Calculated properties

crystal	space group	system	expt.	method	result
cubic LiNbFeGa	F-43m, no. 216	j: 0.4, double counting: fixed, bands: r2scan, kelvin: 600	-	r2SCAN+DMFT at 600 K with J = 0.4 eV and a fixed double counting, paramagnetic	DMFT gap in the paramagnetic phase 0.0 eV; m*/m_DFT from DMFT 1.43; DMFT electronic specific heat coefficient per formula unit 13.5 mJ/(mol K²); largest long-lived local moment along one axis in paramagnetic DMFT 0.44 Bohr magnetons; maximum DMFT instantaneous local moment √⟨m_z²⟩ 1.70 Bohr magnetons
monoclinic BaV3(PO4)2F2	C2, no. 5	-	-	r2SCAN+U	ΔHf -2.73 eV per atom
orthorhombic Y2Fe	Pnma, no. 62	-	-	DFT (r2SCAN)	V/N 25.0 Å^3/atom
CaTi2VN4	P2/c	-	-	DFT (r2SCAN)	rigidity modulus 163 GPa; E-modulus 394 GPa
tetragonal Mg2BiI	I-42d, no. 122	-	-	r2SCAN+rVV10	ΔHf -0.50 eV per atom
monoclinic Al2Se3	P21/m, no. 11	-	Al2Se3 (wurtzite, P63mc): band gap = 3.1 eV (298 K)	r2SCAN+rVV10	theoretical minimum vertical gap between the valence and conduction bands 1.79 eV
monoclinic Cd4TlBiAs4 (101) surface	P2/m, no. 10	-	-	DFT (r2SCAN)	E_surf 0.36 J/m^2
monoclinic BaMnTaN3	P21, no. 4	-	-	DFT (r2SCAN)	ΔHf -1.12 eV per atom